Computed values

At the r2SCAN+rVV10 level, a free-standing (001) slab of tetragonal (P42/nmc) Hf0.5Zr0.5O2 with 2 cation layers (indexing cell: 3.6 × 3.6 × 5.2 Å, ordering: alternate Hf/Zr planes, surfaces: bare, symmetry: constrained) (remark: not checked against measurements; keeps its phase only while its symmetry is held) shows an avg. bond length (cation layer no. 1 from the surface, top/bottom avg.) of 2.028 angstrom. According to r2SCAN+rVV10, a vacuum-separated ZrO2 (011) slab containing 8 cation layers and constructed from the monoclinic structure (space group P21/c) (double-sided HCl adsorption, 3 per side per 38 Å² cell) (remark: not checked against measurements) has an avg. bond length (cation layer no. 1 from the surface, top/bottom avg.) of 2.241 angstrom, an avg. bond length (cation layer no. 2 from the surface, top/bottom avg.) of 2.156 angstrom, an avg. bond length (cation layer no. 3 from the surface, top/bottom avg.) of 2.140 angstrom and an avg. bond length (cation layer no. 4 from the surface, top/bottom avg.) of 2.138 angstrom. According to r2SCAN+rVV10, a vacuum-separated HfO2 (101) slab containing 3 cation planes and constructed from the nonpolar orthorhombic structure (space group Pbcn) (Miller indices referred to a 4.9 × 5.7 × 5.2 Å cell, clean surface) (remark: not checked against measurements; the film left that phase as it relaxed, and what it became depends on the search) has an avg. bond length (cation layer no. 1 from the surface, top/bottom avg.) of 2.050 angstrom and an avg. bond length (cation layer no. 2 from the surface, top/bottom avg.) of 2.092 angstrom.